Computed values

Ti4SnSiN2 (P-6m2, hexagonal), As_N, 1-in-8 replacement | DFT (PBEsol) | density of states within about 0.4 eV of the Fermi energy: 0.603 states/eV per atom
beta-Y2Si2O7 (C2/m), La substituting for Y, 1 in 6 | DFT (r2SCAN) | substitutional energy: 0.39 eV
(11-20)-oriented PbSn2S3 surface (P-3m1, trigonal), 4.1 Å slab | sX-LDA | ionization potential: 5.17 eV
(110)-oriented Mg4ZrAg5 surface (P4/mmm, tetragonal), 9.0 Å slab | mBEEF | work function Φ: 4.06 eV
Ni3Fe (P4/nmm) | AM05 | density of states within about 0.4 eV of the Fermi energy: 1.333 states/eV per atom | DOS spin polarization near EF: -46.11 % | highest spin magnetic moment among all atomic sites: 2.383 Bohr magnetons; vs measured: Ni3Fe (Cu3Au type, Pm-3m): ordered moment = 2.97 μB (for Fe, ordered, neutron diffraction)
Zr4CoNi (I422, tetragonal), neutral Co_Ni, supercell of 24 atoms | DFT (r2SCAN) | mean outward displacement of first-shell atoms from the defect site: -0.012 Å | greatest distance moved by any host atom: 0.043 Å
LaSnO2Br (Fmm2, orthorhombic) | DFT (PBEsol) | atomic volume: 19.2 Å³ per atom
H4FeNBr3 (P63), S substituting for N, 1 in 4 | DFT (PBEsol) | density of states within about 0.4 eV of the Fermi energy: 0.191 states/eV per atom | DOS spin polarization near EF: -99.83 % | total spin magnetic moment of the cell: 15 Bohr magnetons | highest spin magnetic moment among all atomic sites: 3.339 Bohr magnetons
InGa4NAs4 (Cm, monoclinic), neutral In_Ga (site 1 of 4), supercell of 30 atoms | DFT (r2SCAN) | mean outward displacement of first-shell atoms from the defect site: 0.138 Å | greatest distance moved by any host atom: 0.145 Å
Rb2Cd5As4 (Cmcm, orthorhombic), neutral V_Cd (site 2 of 3), 44-atom host supercell, chemical potentials taken from the elemental phases | OFR2 (remark: doubtful: it includes the strain energy of another functional's geometry) | formation energy: 1.39 eV
zirconium triiodide (P-31m, trigonal), neutral N_i, supercell of 24 atoms | DFT (LDA) (remark: doubtful: the moment doesn't fit the electron count, so bands are partly filled on this k-mesh) | calculated largest energy gap near the Fermi level: 0.515 eV | calculated E_LUMO − E_HOMO: 0.000 eV
V6WMo (Amm2, orthorhombic), neutral v_V (site 2 of 4), supercell of 32 atoms | optB88-vdW | density of states within about 0.4 eV of the Fermi energy: 1.303 states/eV per atom
SrPtGa (P-6m2, hexagonal), Si_Ga, 1-in-8 replacement | hybrid DFT (HSE06) (remark: doubtful: it includes the strain energy of another functional's geometry) | substitutional energy: -0.21 eV
CdAl2S3Se (P1, triclinic), neutral Cd_Al (site 1 of 2), 35-atom host supercell, chemical potentials taken from the elemental phases | MACE-MPA-0 (machine-learned potential) | formation energy: 1.70 eV
Mg3ZrCu4 (R-3m, rhombohedral), neutral V_Mg (8-fold site), 32-atom host supercell, chemical potentials taken from the elemental phases | SevenNet-0 (machine-learned potential) | formation energy: 1.65 eV
In3Ga2AlGeSb5 (Fmm2, orthorhombic), middle impurity pair | PET-MAD-S 1.6 (machine-learned potential) | binding energy Eb of the defect pair (negative for attraction): -0.017 eV
(010)-oriented Rb2LiAs surface (Cmcm, orthorhombic), 16.4 Å slab | DFT (PBEsol) | surface energy per unit area: 0.51 J m-2
Rb2As2SSe3 (P1, triclinic), neutral Se_S, supercell of 32 atoms | DFT (PBEsol) | calculated largest energy gap near the Fermi level: 1.413 eV | calculated E_LUMO − E_HOMO: 1.413 eV
CrPt6Au (P4/mmm), neutral Cr vacancy, 32-atom cell | DFT (r2SCAN) (remark: doubtful) | total spin magnetic moment of the cell: 8.363 Bohr magnetons
Mg4In3 (Immm), (001) surface, 11.1 Å film | DFT (r2SCAN) | work function Φ: 3.62 eV
Mo3VSe4Te4 (P1, triclinic), neutral v_Te (site 3 of 4), supercell of 24 atoms | r²SCAN+rVV10 | density of states within about 0.4 eV of the Fermi energy: 0.330 states/eV per atom | DOS spin polarization near EF: -14.51 % | total spin magnetic moment of the cell: 1.466 Bohr magnetons | highest spin magnetic moment among all atomic sites: 0.959 Bohr magnetons
Pd5Sn (R32, rhombohedral) | SevenNet-l3i5 (machine-learned potential) | softest optical mode frequency at q = 0 (negative if unstable): 69.60 cm^-1
PtPd3Al3Ge (R3), neutral O interstitial, 32-atom cell, from the pure elements | MACE-MPA-0 (machine-learned potential) | formation energy: -0.95 eV
(010)-oriented TiSiGe surface (Fdd2, orthorhombic), 10.8 Å slab | DFT (PBEsol) | work function Φ: 4.01 eV